When the reaction HF* → F* + H* on Si-terminated PtSi(011) (axes b < a < c) precovered with 5.7 F per nm² (1.58 nm² of surface per periodic cell) is calculated with harmonic transition-state theory on RPBE//rev-vdW-DF2 (remark: the surface itself rearranges; the layer rearranges into a lower form than its reference; an adsorbed state may be short-lived; counts from the reactant's rearranged layer; the top may be too high, as its layer is in a higher form than the reactant's), the log10 of the backward rate constant in site⁻¹ s⁻¹ at 300 °C and unit coverages is -0.6.
We ran harmonic transition-state theory on r2SCAN+rVV10//rev-vdW-DF2 on the reaction SiHC(CH3)(NCH3)2* → SiC(CH3)(NCH3)2* + H* on Ni/Si-terminated NiSi(010) (axes b < a < c) (remark: the same calculation in rev-vdW-DF2 missed its lab check on barriers; the surface itself rearranges; a pose that displaces a surface atom is lower) and found that its log10 of the backward rate constant in site⁻¹ s⁻¹ at 300 °C and unit coverages is 8.2.
We ran harmonic transition-state theory on r2SCAN+rVV10//rev-vdW-DF2 on the reaction Ru(chd)(CO)2* → Ru(chd)(CO)* + CO* on Ru(10-11) (chd: 1,3-cyclohexadiene) (remark: the same calculation in rev-vdW-DF2 missed its lab check on barriers; an adsorbate's ring lies on the surface, and has nearly left its metal; no saddle was found on the path) and found that its log10 of the backward rate constant in site⁻¹ s⁻¹ at 300 °C and unit coverages is 4.7.
We ran harmonic transition-state theory on rev-vdW-DF2 on H-H bond scission in adsorbed H$_{2}$ to give 2 H* on Ir(111) precovered by 5.8 I nm⁻² (1.03 nm² of surface per periodic cell) (remark: this method missed its lab check on clean surfaces' barriers; no saddle, as the path falls straight to the products) and found that its log10 of the backward rate constant in site⁻¹ s⁻¹ at 300 °C and unit coverages is 5.9 and its log₁₀ of the reaction probability per gas-surface collision at 300 °C, without blocking by the layer is -1.0.
When SiH$_{3}$Cl(ads) → SiH$_{2}$Cl(ads) + H(ads) on acac-precovered (2.6 nm⁻²) Co/Si-terminated CoSi(100) (1.56 nm² cell, acac: acetylacetonate) is calculated with harmonic transition-state theory on RPBE//rev-vdW-DF2 (remark: the barrier may be too high, as the path starts above the reactants' lowest state), the log10 of the backward rate constant in site⁻¹ s⁻¹ at 300 °C and unit coverages is 5.0 and the log₁₀ of the reaction probability per gas-surface collision at 300 °C, without blocking by the layer is -11.6.
When SiH$_{2}$I$_{2}$(ads) → SiHI$_{2}$(ads) + H(ads) on C54 TiSi$_{2}$(111) (Si termination, N(CH$_{3}$)$_{2}$ precoverage 3.7 nm⁻²) (1.36 nm² of surface per periodic cell) is calculated with harmonic transition-state theory on rev-vdW-DF2 (remark: this method missed its lab check on clean surfaces' barriers; the layer rearranges into a higher form than its reference, and a lower one may exist), the log10 of the backward rate constant in site⁻¹ s⁻¹ at 300 °C and unit coverages is 1.0.
When Ni(PF$_{3}$)$_{2}$* → Ni(PF$_{3}$)* + PF$_{3}$* on Al-terminated Ni$_{2}$Al$_{3}$(10-11) is calculated with harmonic transition-state theory on r2SCAN+rVV10//rev-vdW-DF2 (remark: the same calculation in rev-vdW-DF2 missed its lab check on barriers; an adsorbate has partly split), the log10 of the backward rate constant in site⁻¹ s⁻¹ at 300 °C and unit coverages is 0.6.
We ran harmonic transition-state theory on rev-vdW-DF2 on the reaction Hf(cyclo[C(CH2)CHCHCHCH])(MeCp)* → Hf(MeCp)* + cyclo[C(CH2)CHCHCHCH]* on Hf/N-terminated HfN(100) (remark: this method missed its lab check on barriers; the barrier may be far too high, as the path may not begin at the reactant's lowest pose; DFT didn't follow the whole path) and found that its log10 of the backward rate constant in site⁻¹ s⁻¹ at 300 °C and unit coverages is 6.2.
We ran harmonic transition-state theory on optB88-vdW//rev-vdW-DF2 on the reaction Al(CH3)3* → Al(CH3)2* + CH3* on Al/Ni-terminated NiAl(110) precovered with 3.0 (EtCp) per nm² (1.64 nm² of surface per periodic cell) (remark: the same calculation in rev-vdW-DF2 missed its lab check on clean surfaces' barriers; the saddle has no imaginary mode on a rigid slab; the layer rearranges into a higher form than its reference, and a lower one may exist) and found that its log10 of the backward rate constant in site⁻¹ s⁻¹ at 300 °C and unit coverages is 13.1.
When the reaction Al(CH3)3* → Al(CH3)2* + CH3* on Al-terminated RuAl(100) precovered with 1.9 PF3 per nm² (1.07 nm² cell) is calculated with harmonic transition-state theory on r2SCAN+rVV10//rev-vdW-DF2 (remark: the same calculation in rev-vdW-DF2 missed its lab check on clean surfaces' barriers), the log10 of the backward rate constant in site⁻¹ s⁻¹ at 300 °C and unit coverages is 9.2 and the log₁₀ of the reaction probability per gas-surface collision at 300 °C, without blocking by the layer is 0.0.
We ran harmonic transition-state theory on optB88-vdW//rev-vdW-DF2 on the reaction AlH(CH3)2* → AlH(CH3)* + CH3* on Al/Rh-terminated RhAl(110) precovered with 15.8 Al per nm² (1.01 nm² cell) (remark: the same calculation in rev-vdW-DF2 missed its lab check on clean surfaces' barriers; the surface itself rearranges; an adsorbed state may be short-lived) and found that its log10 of the backward rate constant in site⁻¹ s⁻¹ at 300 °C and unit coverages is 10.1.
We ran harmonic transition-state theory on optB88-vdW//rev-vdW-DF2 on the reaction cyclo[CCCHCHCHCH]* → CHCHCHCCCH* on Si-terminated hexagonal MoSi2(10-11) (remark: the same calculation in rev-vdW-DF2 missed its lab check on barriers) and found that its 300 °C reverse rate constant, log10(k/s⁻¹) is 2.5.
We ran harmonic transition-state theory on RPBE//rev-vdW-DF2 on the surface reaction cyclo[C(CH$_{3}$)(NCH$_{3}$)N(CH$_{3}$)Si](ads) → SiN(C(CH$_{3}$)(NCH$_{3}$))(CH$_{3}$)(ads) on Ni(111) (remark: the saddle has no imaginary mode on a rigid slab) and found that its 300 °C reverse rate constant, log10(k/s⁻¹) is 0.5.
We ran harmonic transition-state theory on RPBE//rev-vdW-DF2 on Zn–I bond cleavage in adsorbed ZnI on Mo(110), leaving Zn* and I* and found that its log10 of the backward rate constant in site⁻¹ s⁻¹ at 300 °C and unit coverages is 10.0.
We ran harmonic transition-state theory on RPBE//rev-vdW-DF2 on the dissociation of adsorbed MoN(CO)3 into adsorbed Mo(CO)3 and N on Mo/N-terminated β-Mo2N(001) (remark: a ligand is bound by another atom than usual) and found that its log10 of the backward rate constant in site⁻¹ s⁻¹ at 300 °C and unit coverages is 10.5.
When H elimination from adsorbed SiH$_{3}$Cl to adsorbed SiH$_{2}$Cl on Si-terminated IrSi(011) (lattice axes b < a < c) carrying 5.1 F/nm² (1.57 nm² of surface per periodic cell) is calculated with harmonic transition-state theory on optB88-vdW//rev-vdW-DF2 (remark: the same calculation in rev-vdW-DF2 missed its lab check on clean surfaces' barriers), the log10 of the backward rate constant in site⁻¹ s⁻¹ at 300 °C and unit coverages is 2.7.
We ran harmonic transition-state theory on optB88-vdW//rev-vdW-DF2 on CH$_{3}$CHCH$_{2}$* → CH$_{2}$CHCH$_{2}$* + H* on Al/Cu-terminated θ-CuAl$_{2}$(101) (remark: the same calculation in rev-vdW-DF2 missed its lab check on barriers; the surface itself rearranges) and found that its log10 of the backward rate constant in site⁻¹ s⁻¹ at 300 °C and unit coverages is 7.5.
When SiH$_{3}$N(CH$_{3}$)$_{2}$* → SiH$_{2}$N(CH$_{3}$)$_{2}$* + H* on Co/Si-terminated CoSi$_{2}$(110) is calculated with harmonic transition-state theory on rev-vdW-DF2 (remark: this method missed its lab check on barriers; it probably has a faster way to split; DFT didn't follow the whole path), the log10 of the backward rate constant in site⁻¹ s⁻¹ at 300 °C and unit coverages is 4.9 and the reactive sticking coefficient at 300 °C (log10) is -0.1.
We ran harmonic transition-state theory on optB88-vdW//rev-vdW-DF2 on SiH$_{2}$I$_{2}$* → SiH$_{2}$I* + I* on O-precovered, Si-terminated tetragonal WSi$_{2}$(112) (12.9 O/nm²) (1.24 nm² of surface per periodic cell) (remark: the same calculation in rev-vdW-DF2 missed its lab check on clean surfaces' barriers; the surface itself rearranges; may include a further rebuilding of the surface; only an estimate, as no saddle converged) and found that its log10 of the backward rate constant in site⁻¹ s⁻¹ at 300 °C and unit coverages is -1.9 and its log₁₀ of the reaction probability per gas-surface collision at 300 °C, without blocking by the layer is -9.0.
When the decomposition of adsorbed CH$_{3}$CH(CH$_{2}$)CH$_{3}$ to adsorbed CH$_{3}$C(CH$_{2}$)CH$_{3}$ and adsorbed H on aluminum-terminated Al$_{3}$Ta(110) with 17.2 preadsorbed aluminum atoms per square nanometer (1.4 nm² of surface per periodic cell) is calculated with harmonic transition-state theory on RPBE//rev-vdW-DF2, the log10 of the backward rate constant in site⁻¹ s⁻¹ at 300 °C and unit coverages is 10.2.
We ran harmonic transition-state theory on RPBE//rev-vdW-DF2 on the reaction HCOOH* → COOH* + H* on Rh(111) precovered with 1.9 (EtCp) per nm² (1.57 nm² cell) and found that its log10 of the backward rate constant in site⁻¹ s⁻¹ at 300 °C and unit coverages is 2.1.
We ran harmonic transition-state theory on optB88-vdW//rev-vdW-DF2 on CH$_{2}$CCH$_{2}$* → CH$_{2}$CCH* + H* on Co(0001) (remark: the same calculation in rev-vdW-DF2 missed its lab check on barriers; the saddle is mainly another motion than the bond's breaking) and found that its log10 of the backward rate constant in site⁻¹ s⁻¹ at 300 °C and unit coverages is 4.2 and its reactive sticking coefficient at 300 °C (log10) is 0.0.
We ran harmonic transition-state theory on r2SCAN+rVV10//rev-vdW-DF2 on the reaction SiF4* → SiF3* + F* on Si-terminated Mo3Si(110) precovered with 14.8 Si per nm² (1.35 nm² cell) (remark: the same calculation in rev-vdW-DF2 missed its lab check on clean surfaces' barriers; the surface itself rearranges; the layer rearranges into a higher form than its reference, and a lower one may exist; an adsorbed state may be short-lived; the layer has a lower arrangement that the search missed) and found that its log10 of the backward rate constant in site⁻¹ s⁻¹ at 300 °C and unit coverages is -0.3.
We ran harmonic transition-state theory on RPBE//rev-vdW-DF2 on Si$_{3}$H$_{8}$* + F* -> SiH$_{3}$SiH$_{2}$SiH$_{2}$* + HF* on Si/Ti-terminated Ti$_{5}$Si$_{3}$ (0001) (remark: the program warned about an electronic state; an adsorbate has partly split; a much lower path may exist; only an estimate, as no saddle converged) and found that its log10 of the backward rate constant in site⁻¹ s⁻¹ at 300 °C and unit coverages is 6.9.
When the reaction SiHBr3* → SiBr3* + H* on Si-terminated Mo5Si3(110) is calculated with harmonic transition-state theory on RPBE//rev-vdW-DF2 (remark: the saddle is mainly another motion than the bond's breaking), the log10 of the backward rate constant in site⁻¹ s⁻¹ at 300 °C and unit coverages is 6.5 and the reactive sticking coefficient at 300 °C (log10) is -8.9.
We ran harmonic transition-state theory on optB88-vdW//rev-vdW-DF2 on the reaction SiH3Cl* → SiH3* + Cl* on Ru/Si-terminated CsCl-type RuSi(110) precovered with 7.2 Cl per nm² (0.97 nm² cell) (remark: the same calculation in rev-vdW-DF2 missed its lab check on clean surfaces' barriers; the saddle has no imaginary mode on a rigid slab; the surface itself rearranges; the layer rearranges into a higher form than its reference, and a lower one may exist) and found that its log10 of the backward rate constant in site⁻¹ s⁻¹ at 300 °C and unit coverages is 7.6 and its log₁₀ of the reaction probability per gas-surface collision at 300 °C, without blocking by the layer is -5.7.
We ran harmonic transition-state theory on optB88-vdW//rev-vdW-DF2 on Al(CH$_{3}$CH(CH$_{2}$)CH$_{3}$)3I* ⟶ Al(CH$_{3}$CH(CH$_{2}$)CH$_{3}$)2I* + CH$_{3}$CH(CH$_{2}$)CH$_{3}$* over Al-terminated D023-ZrAl$_{3}$(110) (remark: the same calculation in rev-vdW-DF2 missed its lab check on barriers; an earlier saddle may be higher; the saddle is mainly another motion than the bond's breaking) and found that its log10 of the backward rate constant in site⁻¹ s⁻¹ at 300 °C and unit coverages is 3.6.
When Si$_{3}$H$_{8}$* dissociation to SiH$_{3}$SiH$_{2}$SiH$_{2}$* + H* on the (100) face of Ni-terminated δ-Ni$_{2}$Si, axes chosen so that b < a < c, carrying 5.7 Cl per nm² (1.05 nm² of surface per periodic cell) is calculated with harmonic transition-state theory on optB88-vdW//rev-vdW-DF2 (remark: the same calculation in rev-vdW-DF2 missed its lab check on clean surfaces' barriers; an adsorbate has partly split), the log10 of the backward rate constant in site⁻¹ s⁻¹ at 300 °C and unit coverages is 5.2.